First-principles data

According to r2SCAN meta-GGA, an O atom (bonded to 2 In and 2 Zn; 3.54 Å from the defect) at an O vacancy holding one H (charge -1; as H on metal; the missing O was bonded to 1 In, 1 Ga and 1 Zn; nearest metals In at 1.7 Å, Zn at 1.8 Å, Ga at 2.3 Å, In at 3.7 Å and In at 4.2 Å) in low-density amorphous InGaZnO₄ (4.75 g/cm³) (remark: not checked against measurements; a learned potential made the glass; metals trap two of the electrons, and in HSE06 such forms are almost never as stable as charge +1; without the cell's charged background, about 0.2 eV higher per unit of positive charge; with the core hole its sign may differ) has an initial-state ΔBE(O 1s) vs. the O mean in the defect-free film of 0.03 eV and an O 1s binding energy shift in the initial-state approximation, relative to the same atom without the defect of -0.26 eV.